compound & system & functional & remark & result \\
\hline
OH/H-terminated Ge(100)-(2×1) (one of each per dimer, all OH on the same side of the dimer row) & Al atom (in AlCl2; bonded to 2 Cl, and to 2 O of the surface) of the adsorbed product of the step O-H* + AlCl3 → O-AlCl2* + HCl, θ = 0.78 nm⁻² & r²SCAN ΔSCF on r²SCAN+rVV10 geometries & not checked against measurements; the product may have lower forms & core-level Al 2p3/2 binding-energy shift (relative to Al bonded to 3 Cl in gaseous AlCl3) -3.59 eV; initial-state part of the Al 2p3/2 shift (relative to Al bonded to 3 Cl in gaseous AlCl3) -2.04 eV; final-state (screening) part of the Al 2p3/2 shift (relative to Al bonded to 3 Cl in gaseous AlCl3) -1.55 eV \\
hydroxylated α-Al$_2$O$_3$(0001) slab carrying 15.3 bridging OH groups per square nanometer of surface & surface Al atom (bonded to 5 O; 1.4 Å below the adsorbate-free surface's top heavy atom) beside intact adsorbed NbCl5, θ = 0.73 nm⁻² & PBEsol ΔSCF on r²SCAN+rVV10 geometries & its lab check passed, but had no case like this; a bond of the surface opens & core-level Al 2p3/2 binding-energy shift (relative to the substrate's own line) 0.44 eV \\
AlN(0001) with 0.75 F per top-layer Al atom & surface Al atom (bonded to F and 3 N; 1.7 Å below the adsorbate-free surface's top heavy atom) beside intact adsorbed SiH4, θ = 1.00 nm⁻² & PBEsol ΔSCF on r²SCAN+rVV10 geometries & its lab check passed, but had no case like this; the slab has an unscreened polarization field; the slab's own field lowers the top's lines by roughly 0.55 eV against the substrate's; a bond of the surface opens & core-level Al 2p3/2 binding-energy shift (relative to the substrate's own line) -0.32 eV \\
pristine (101) facet of anatase TiO$_2$ & Al atom (bonded to 2 C and Cl, and to O of the surface) of intact adsorbed AlMe2Cl, θ = 0.86 nm⁻² & HSE06 ΔSCF on r²SCAN+rVV10 geometries & not checked against measurements & core-level Al 2p3/2 binding-energy shift (relative to Al bonded to 2 C and Cl in gaseous AlMe2Cl) -2.08 eV \\
α-cristobalite SiO2(101) with 4.9 single silanols per nm² & Al atom (in C4H10AlO3; bonded to O and C, and to 2 O of the surface) of the adsorbed product of the step O-AlEt2* + O3 → O-AlEt(OOOEt)* (earlier: AlEt3 monomer binds at O-H and loses Et as C2H6), coverage 0.61 per nm² & r²SCAN ΔSCF on r²SCAN+rVV10 geometries & not checked against measurements; the product may have lower forms & core-level Al 2p3/2 binding-energy shift (relative to Al bonded to 3 C in gaseous AlEt3) 0.53 eV; initial-state part of the Al 2p3/2 shift (relative to Al bonded to 3 C in gaseous AlEt3) 0.97 eV; final-state (screening) part of the Al 2p3/2 shift (relative to Al bonded to 3 C in gaseous AlEt3) -0.44 eV \\
bare, unpassivated (110) RuAl & surface Al atom (bonded to 6 Ru and 4 Al, and to 2 C and Co of the adsorbate; 0.2 Å below the adsorbate-free surface's top heavy atom) beside intact adsorbed dicobalt hexacarbonyl tert-butylacetylene, θ = 1.00 nm⁻² & r²SCAN ΔSCF on r²SCAN+rVV10 geometries & its lab check passed, but had no case like this; partly dissociated, with a bond stretched by over 18%; at best metastable, as a reacted form is lower & core-level Al 2p3/2 binding-energy shift (relative to the substrate's own line) 0.63 eV; initial-state part of the Al 2p3/2 shift (relative to the substrate's own line) 0.67 eV; final-state (screening) part of the Al 2p3/2 shift (relative to the substrate's own line) -0.04 eV \\